Simulation summary

Ba2CuSn2Zn [P-6m2, hexagonal] by rSCAN => DOS near E_F (about ±0.2 eV) 0.480 states/eV per atom
AgCu2Ta [P-6m2, hexagonal] by r2SCAN+SOC => DOS near E_F (about ±0.2 eV) 0.520 states/eV per atom, Fermi velocity averaged over the Fermi surface 5.369 10⁵ m/s
CoPtSi4 [P4/mmm, tetragonal], at 3 gigapascals by LAK => DOS near E_F (about ±0.2 eV) 0.209 states/eV per atom
Ba2Ta2Se2OF2 [I4/mmm] by DFT (r2SCAN) => DOS near E_F (about ±0.2 eV) 0.344 states/eV per atom
NiRh2 [Immm], on the lattice of IrRh2 by LDA+SOC => DOS near E_F (about ±0.2 eV) 2.075 states/eV per atom, largest atomic spin magnetic moment 0.019 μ_B
MoReS6Ti [Cm, monoclinic], at 4.5 gigapascals by HISS => DOS near E_F (about ±0.2 eV) 0.105 states/eV per atom
Sc3PtO [Pm-3m] by DFT (LDA) => DOS near E_F (about ±0.2 eV) 1.101 states/eV per atom, G_Hill 50.90 GPa, polycrystalline Young's modulus (Hill) 137.2 GPa, elastic stiffness constant C11 231.0 GPa, elastic stiffness constant C12 109.5 GPa, elastic stiffness constant C44 45.23 GPa
Mo4WRu [P4/mmm] by DFT (r2SCAN) => DOS near E_F (about ±0.2 eV) 0.930 states/eV per atom, direction-averaged ω_p 5.139 eV, unscreened plasma energy in the basal plane 5.411 eV, c-axis Drude plasma frequency 4.545 eV, directionally averaged resistivity–mean free path product 9.082 10⁻¹⁶ Ω m², ρ_0λ within the basal plane 7.735 10⁻¹⁶ Ω m²
Nb3AlC2N2 [P3m1] by AM05 => DOS near E_F (about ±0.2 eV) 0.516 states/eV per atom
A15 Nb3Sn [Pm-3n], +2% uniaxial strain along [111], other dimensions held by DFT (r2SCAN) => DOS near E_F (about ±0.2 eV) 1.362 states/eV per atom, E(ε) − E(0) 4.806 meV per atom, σ (uniaxial, tension positive) 3.752 GPa
CoCu5 [Cmmm, orthorhombic], at the lattice parameters of PdCu5 by DFT (r2SCAN) => DOS near E_F (about ±0.2 eV) 0.350 states/eV per atom, spin polarization P close to the Fermi level -16.29 %, largest atomic spin magnetic moment 1.888 μ_B
Hf2RhTi [P4/mmm, tetragonal] by DFT (PBEsol) => DOS near E_F (about ±0.2 eV) 1.241 states/eV per atom, G_Hill 57.00 GPa, polycrystalline Young's modulus (Hill) 151.5 GPa, elastic stiffness constant C11 212.1 GPa, elastic stiffness constant C12 123.7 GPa, elastic stiffness constant C13 117.1 GPa
MoNb2Ta [Immm, orthorhombic] by AM05 => DOS near E_F (about ±0.2 eV) 0.946 states/eV per atom, Fermi velocity averaged over the Fermi surface 4.739 10⁵ m/s
PtS2SnTe2 [P2/m, monoclinic], uniaxial strain ∥ [100]: -3.6%, transverse dimensions constant by DFT (LDA) (remark: doubtful: it relaxed to a cell whose proportions differ from the given one's by over 8%) => DOS near E_F (about ±0.2 eV) 0.348 states/eV per atom, E(ε) − E(0) 4.347 meV per atom, σ (uniaxial, tension positive) -1.563 GPa
CoNi7 [Fm-3m, cubic] by BLYP => DOS near E_F (about ±0.2 eV) 1.520 states/eV per atom, spin polarization P close to the Fermi level -80.97 %, largest atomic spin magnetic moment 1.660 μ_B
Ag2GaLaPt [I4mm, tetragonal] by DFT (r2SCAN) => DOS near E_F (about ±0.2 eV) 0.347 states/eV per atom, direction-averaged ω_p 3.978 eV, unscreened plasma energy in the basal plane 3.998 eV, c-axis Drude plasma frequency 3.937 eV, directionally averaged resistivity–mean free path product 20.07 10⁻¹⁶ Ω m², ρ_0λ within the basal plane 19.22 10⁻¹⁶ Ω m²
Sc3C [R-3c], on the lattice of Sc3O by DFT (PBEsol) => DOS near E_F (about ±0.2 eV) 1.276 states/eV per atom
NbIrAgAl [F-43m] by optB88-vdW => DOS near E_F (about ±0.2 eV) 0.369 states/eV per atom, Fermi velocity averaged over the Fermi surface 1.714 10⁵ m/s, elastic stiffness constant C11 180.1 GPa, elastic stiffness constant C12 182.5 GPa, elastic stiffness constant C44 49.41 GPa
GeSr2Zn3 [Pmm2, orthorhombic] by hybrid DFT (HSE06) => DOS near E_F (about ±0.2 eV) 0.374 states/eV per atom
AuInMg [F-43m, cubic] by DFT (PBEsol) => DOS near E_F (about ±0.2 eV) 0.387 states/eV per atom, Fermi velocity averaged over the Fermi surface 10.87 10⁵ m/s, G_Hill 21.85 GPa, polycrystalline Young's modulus (Hill) 59.68 GPa, elastic stiffness constant C11 101.5 GPa, elastic stiffness constant C12 60.39 GPa
Cu3Au-type Au3Pd by DFT (LDA) (remark: doubtful) => DOS near E_F (about ±0.2 eV) 0.326 states/eV per atom, Fermi velocity averaged over the Fermi surface 8.121 10⁵ m/s
PbGe6Si [P3m1] by DFT (LDA) => DOS near E_F (about ±0.2 eV) 0.157 states/eV per atom
InTa3 [Pm-3n, cubic], at 6 gigapascals by DFT (PBEsol) => DOS near E_F (about ±0.2 eV) 1.433 states/eV per atom
HfPd5 [Cmmm, orthorhombic] by DFT (LDA) => DOS near E_F (about ±0.2 eV) 0.459 states/eV per atom